Simulation summary

According to r²SCAN, calcium manganese rhodium arsenide (CaMnRhAs2) (#119) has a Drude plasma energy ħΩ_p of 2.66 eV, a r.m.s. Fermi speed of 3.55 ×10⁵ m/s, a product of resistivity and mean free path of 25.7 ×10⁻¹⁶ Ω m², a plasma frequency along the direction where it is lowest of 2.39 eV, a largest principal plasma frequency of 2.79 eV and a best-axis ρλ of 23.0 ×10⁻¹⁶ Ω m².